[r2SCAN] LaMg₅Sb₉Se₉S₁₁ [Cm]: formation enthalpy = -0.82 eV atom⁻¹
[optB86b-vdW] W₂SiS₆ [Aem2]: formation enthalpy = -0.79 eV atom⁻¹
[r2SCAN] Zn₄Ga₅Al₃O₁₆ [R3m]: formation enthalpy = -2.31 eV atom⁻¹
[r2SCAN] Tl2GaTi(AsO4)3 [Cc]: formation enthalpy = -1.63 eV atom⁻¹
[PBEsol] Li₂BC [R3m]: formation enthalpy = -0.29 eV atom⁻¹
[r2SCAN+rVV10] TcN [F-43m]: formation enthalpy = -0.04 eV atom⁻¹
[r2SCAN] CaGdTiNbO₇ [Imma]: formation enthalpy = -3.40 eV atom⁻¹
[r2SCAN+U] Lu₂CrTaO₇ [Imma]: formation enthalpy = -3.36 eV atom⁻¹
[r2SCAN] Zn3SeS2 [Imm2]: formation enthalpy = -0.93 eV atom⁻¹
[r2SCAN] NbFeSb [F-43m]: formation enthalpy = -0.26 eV atom⁻¹
[r2SCAN] Co₃PtGa₅ [R3m]: formation enthalpy = -0.29 eV atom⁻¹
[r2SCAN] AuCu3-type YIn₃: formation enthalpy = -0.53 eV atom⁻¹
[r2SCAN] Rb₂Ba₂Mg₇Ga₄F₂₄ [Fd-3m]: formation enthalpy = -3.34 eV atom⁻¹
[r2SCAN+U] Rb₄Cu₆O₅ [P6₃/m]: formation enthalpy = -0.99 eV atom⁻¹
[r2SCAN+D4] As2Te2Se [C2/m]: formation enthalpy = -0.05 eV atom⁻¹
[r2SCAN] Co₃Be₅B [P-62m]: formation enthalpy = -0.20 eV atom⁻¹